Simulation summary

Formula & System & Functional & Remark & Absolute indium-115 quadrupolar coupling C_Q averaged over all indium atoms [MHz] & Average absolute ¹¹⁵In NQCC (C_Q) across the 17 sites bonded to 5 O atoms [MHz] & Average absolute ¹¹⁵In NQCC (C_Q) across the 6 sites bonded to 6 O atoms [MHz] \\
\hline
reduced-density amorphous InGaZnO4 (ρ = 5.24 g cm⁻³) & 24 In atoms, defect-free, quenched sample 5 & r²SCAN with semicore states & such values missed their lab check, which had only other elements; a learned potential made the glass & 237 & 227 & 247 \\